Simulation summary

We ran HSE on Ta5NbW6 [Immm] (remark: doubtful: it includes the strain energy of another functional's geometry) and found that its formation enthalpy is -0.08 eV/atom. When BaIr2RhGa4 [R-3m] is calculated with rMS-RPBEl, the mean density of states in a window of roughly ±0.4 eV centred on E_F is 0.426 states/eV per atom. When a neutral Al interstitial in ScAl4N5 [I-4m2] (50-atom cell, from the pure elements) is calculated with GGA-PBEsol, the formation energy is 5.03 eV. When BeOsSi [I4mm] is calculated with SG4 (remark: without LO-TO splitting), the maximum zone-center phonon frequency (no LO-TO splitting) is 585 cm-1. We ran HSE on orthorhombic perovskite NaOsO3(001) (10.6 Å thin film) (remark: doubtful: it includes the strain energy of another functional's geometry) and found that its surface formation energy is 1.11 J m-2. When a sheet of Mo2SeTe3 [Pm] (3 layers) is calculated with rVV10 (remark: doubtful), the WF is 4.57 eV. When the (100) surface of In4AlP3Sb2 [I-4m2] (8.6 Å film) is calculated with AM05, the E_vac − E_VBM is 4.54 eV. When CsRb4Br5(100) [I4/mmm] (9.8 Å thin film) is calculated with HISS+SOC, the calculated band gap E_g is 5.17 eV. We ran r²SCAN on the (100) surface plane of neptunium diarsenide (NpAs2) [P4/nmm] (3.9 Å thin film) (remark: doubtful: it includes the strain energy of another functional's geometry) and found that its surface formation energy is 1.09 J m-2. We ran GGA-PBEsol on the Sb_Mo defect in TaMoN [P4/nmm] (with 25% antimony) and found that its mean density of states in a window of roughly ±0.4 eV centred on E_F is 0.402 states/eV per atom. We ran SOGGA on the La_Pr defect in PrNi2Ge2 [I4/mmm] (1/5 substitution) (remark: doubtful: it includes the strain energy of another functional's geometry) and found that its substitution energy is -0.14 eV. We ran GGA-PBEsol on TiTa2Si6 [C222] and found that its formation enthalpy is -0.63 eV/atom. We ran HSE on the V_As× defect in SrPd2SiAs [I4mm] (25-atom supercell) and found that its mean density of states in a window of roughly ±0.4 eV centred on E_F is 0.371 states/eV per atom. We ran r2SCAN+D3(BJ) on Al substituting for Ge in NaGeSbO5 [C2/c] (1 in 6) and found that its net spin magnetisation per cell is 1 μB and its max. atomic spin moment m_s is 0.207 μB. We ran HSE on the C_i× defect in Ca2In8Ga [P4/mmm] (33-atom supercell) and found that its mean density of states in a window of roughly ±0.4 eV centred on E_F is 0.386 states/eV per atom. When the Ga_Ir defect in L10 VIr [P4/mmm] (with 6.25% gallium) is calculated with r2SCAN+SOC, the mean density of states in a window of roughly ±0.4 eV centred on E_F is 0.915 states/eV per atom.